Computed values

## a-InGaZnO$_{4}$ at a low density of 5.24 g/cm³, O atom (bonded to 2 In and 1 Ga; to 3 In and 1 Ga without the defect; 1.62 Å from the defect) at an O vacancy holding two H (charge +2; as one H on metal and a hydroxyl; the missing O was bonded to 2 Ga and 1 Zn; nearest metals Ga at 1.9 Å, Ga at 1.9 Å, Zn at 2.6 Å, In at 3.6 Å and Ga at 3.8 Å)
LAK on r2SCAN geometries results
remark: such values missed their lab check; a learned potential made the glass
electric quadrupole coupling constant C_Q of the O-17 nucleus: -2.04 MHz